Compound; Space group; Method; Cell volume per atom [Å³ per atom]
tetragonal Al1 Ga1 Ti2; P4/mmm; PBE; 16.0
GaInS3; R-3; PBEsol+D3(BJ); 19.8